Simulation summary

crystal	system	method	remark	dTS(C-Si), breaking bond [Å]	transition-state imaginary-mode wavenumber with immobile slab atoms, sign dropped [cm⁻¹]	q_ads(TS), net Bader charge [e]	zero-point energy correction to the forward activation energy [eV]
cyclo[C(CH₃)(SiH₃)CHCHCHCH]* dissociating to (MeCp)* + SiH₃* on the silicon-terminated ZrSi₂(021) surface (axes c < a < b)	-	rev-vdW-DF2	-	2.41	248	-1.47	-0.06
splitting of SiH(CH₃)₃* into SiH(CH₃)₂* and CH₃* on the (110) face of molybdenum with preadsorbed chlorine at 8.0 × 10¹⁴ cm⁻²	cell cross-section 1.12 nm^2	rev-vdW-DF2	the barrier may be too high, as the path starts above the reactants' lowest state; the layer rearranges into a higher form than its reference, and a lower one may exist	2.52	168	-0.38	-0.01
reaction SiHC(CH3)(NCH3)2* → Me-amd* + SiH* on Ni/Si-terminated NiSi(010) (axes b < a < c)	Me-amd: N,N'-dimethylacetamidinate	rev-vdW-DF2	-	2.46	223	-0.95	-0.02